Calculations on a two-dimensional (2D) nanosheet of Sb$_{2}$S$_{3}$ (space group Pnma, orthorhombic) (2 ML) with r²SCAN+rVV10 yield an EA of 4.11 eV.

Calculations on a neutral As-on-Ga antisite in InGaAs2 (space group P3m1) (36-atom cell, from the pure elements) with PBE yield a defect formation enthalpy ΔH$_{f}$ of 1.55 eV.

With PBE, we obtain for a (11-20) film of LaLuO3 (about 8 Å thick (on the ordered crystal's own axes), with Al for the outermost La) an E$_{vac}$ − E$_{VBM}$ of 6.69 eV.

With PBE, we obtain for W substituting for Ta (site 1 of 2) in LaYTa2O8 (space group P2) (1 in 4) (remark: doubtful: it includes the strain energy of another functional's geometry) a substitutional energy of 3.61 eV.

Calculations on the (001) B20 CoSi surface (4.4 Å slab) with LDA yield a work function φ of 4.84 eV. Measurements on CoSi (P213) find a work function of 4.87 eV (polycrystal).

Calculations on Al$_{2}$CS (space group R3m, rhombohedral) with PBEsol (remark: without LO-TO splitting) yield a highest Γ-point phonon frequency of 593 1/cm.

With r²SCAN+rVV10, we obtain for a neutral B interstitial defect ($\mathrm{B_{i}}$) in hexagonal Laves phase HfAl$_{2}$ (36-atom supercell) a density of states N(E) averaged over approximately E$_{F}$ ± 0.4 eV of 0.328 states/eV per atom.

Calculations on a neutral Ti vacancy ($\mathrm{V_{Ti}}$) (next to 6 Al, 4 Ga and 2 Ti) in TiGaAl (space group I4$_{1}$md, tetragonal) (24-site supercell, all Δμ = 0 relative to the elemental phases) with LDA (remark: doubtful: it includes the strain energy of another functional's geometry) yield a defect formation enthalpy ΔH$_{f}$ of 2.08 eV.

Calculations on In$_{3}$GaS$_{4}$ (space group Pm, monoclinic) with PBEsol yield a static k value of 17.6.

With r²SCAN, we obtain for the (10-10) surface of In3AsSb2 (space group P-3m1) (14.2 Å film) (remark: doubtful) a density of states N(E) averaged over approximately E$_{F}$ ± 0.2 eV of 0.454 states/eV per atom.

With LDA, we obtain for Ti$_{3}$Mo$_{3}$Al$_{2}$C$_{4}$ (space group P3m1, trigonal) (remark: doubtful: it includes the strain energy of another functional's geometry) a heat of formation of -0.49 eV per atom.

With PBE, we obtain for MgCdHgZnTe$_{4}$ (space group C2, monoclinic) an a-axis lattice constant of 9.194 Å, a cell length b of 12.93 Å, a cell parameter along the c axis of 6.502 Å, a density ρ of 5.550 g/cc, an average nearest-neighbour interatomic distance of 2.751 Å and a Cd–neighbour distance averaged over the 4 closest atoms of 2.858 Å.